Computed values

According to GGA-PBEsol, 21R-SiC has a heat of formation of -0.27 eV/atom. Experimentally, SiC (β, F-43m) has a formation enthalpy of -65.27 kJ/mol, or -0.3382 eV/atom (298.15 K). At the PBE+D3(BJ) level, 1T'-TaTe2 [C2/m] (-4.5% [100] uniaxial strain, lateral dimensions fixed) (remark: doubtful) shows an E(ε) − E(0) of 15.09 meV/atom. At the GGA-PBE level, SnSi9 [R3m] shows a cell length a of 3.944 angstrom, a cell parameter along the c axis of 48.54 angstrom, a density ρ of 2.831 g/cm^3 and a mean distance to the closest neighbouring atom of 2.384 angstrom. At the HSE06@PBE level, Na3NbO8 [I-42m] (under biaxial strain of +1% in the (001) plane) shows a theoretical bandgap of 5.10 eV.